Simulation summary

PBEsol predicts that a neutral vacancy on the copper sublattice (V_Cu) (site 4 of 5) in AuCu7Sn8 (P2/m) (calculated in a cell of 32 atoms) has a density of states within about 0.4 eV of the Fermi level of 0.344 states/eV per atom.
HSE06 gives a hafnium dopant on an yttrium site (Hf_Y) in OSc6Y2 (Fm-3m) (substitution level 1/8) a density of states within about 0.4 eV of the Fermi level of 1.173 states/eV per atom.